Calculations on an O vacancy with added 2 H near the interface of amorphous Al2O3 on amorphous SiO2 (2.6 Å into the amorphous Al2O3 from interface 1) with DFT-r2SCAN (remark: one site in one model; one charge is only metastable; the passivant doesn't stay bonded at the defect; includes a wider rearrangement of the stack; the same calculation in HSE06 missed its lab check) yield a thermodynamic transition level ε(+3/+2) relative to the valence band maximum of amorphous Al₂O₃ of -0.85 eV.
With DFT-HSE06, we obtain for interstitial H near the interface of Al2O3 on Ge(001) (3.9 Å into the Ge from interface 1, the upper (001) face of Ge against Al2O3, bonded to 2 Ge at charge +1, bonded to 1 Ge at charge -1) (remark: one site in one model; a metastable level; this method missed its lab check) a thermodynamic transition level ε(0/-1) relative to the valence band maximum of amorphous Al₂O₃ of 2.57 eV and a (0/-1) charge transition level below the CBM of amorphous Al₂O₃ of 2.87 eV.
Calculations on near-interfacial indium vacancy in the Al₂O₃/In₀.₅Ga₀.₅As(110) system (7.0 Å into the In₀.₅Ga₀.₅As from interface 2, lower (110) In₀.₅Ga₀.₅As surface against Al₂O₃, 4 As nearest neighbours) with DFT-HSE06 (remark: one site in one model; a metastable level; this method missed its lab check) yield a thermodynamic transition level ε(-1/-2) relative to the valence band maximum of amorphous Al₂O₃ of 3.76 eV and a (-1/-2) charge transition level below the CBM of amorphous Al₂O₃ of 1.68 eV.